Computed values

When AgCu (Pmma) is calculated with PBEsol+D3 (remark: doubtful: it includes the strain energy of another functional's geometry), the mixing energy relative to Ag and Cu in the P63/mmc structure is -13.23 meV per atom.